Compound, Space group, Theory, Resistivity times mean free path along worst axis [×10⁻¹⁶ Ω m²]
Ag4Au2Ga, P-1, DFT-r2SCAN, 13.2